First-principles data

We ran LDA on V2CS in R-3m, #166 and found that its DOS within ~0.4 eV of E_F is 0.708 states/eV per atom. When a neutral missing Se atom (site 3 of 4) in PtZrSe2Te2 in P3m1, #156 (simulation box of 36 atoms) is calculated with rVV10, the DOS within ~0.4 eV of E_F is 0.468 states/eV per atom. We ran r2SCAN on β-AuTi3 and found that its DOS within ~0.4 eV of E_F is 1.000 states/eV per atom. We ran r²SCAN+SOC on Ti2Sn in P63/mmc (remark: doubtful: the cells may be in different spin or electronic states, so their differences needn't come from the stated change) and found that its DOS within ~0.4 eV of E_F is 0.745 states/eV per atom. When Ti4O5 in I4/m, #87 is calculated with HISS, the DOS within ~0.4 eV of E_F is 0.202 states/eV per atom. We ran HSE06 on Pt-site Y in L12 Pt3Ti in Pm-3m, #221 (site fraction 1/24) and found that its DOS within ~0.4 eV of E_F is 0.434 states/eV per atom. When Sn substituting for Al in Ca2Ni3AlSi4 in P-4m2 (1 in 4) is calculated with PBEsol, the DOS within ~0.4 eV of E_F is 0.397 states/eV per atom. We ran r²SCAN+SOC on Pb substituting for Si in La2AlSi in Pmc21 (1 in 8) and found that its DOS within ~0.4 eV of E_F is 0.832 states/eV per atom.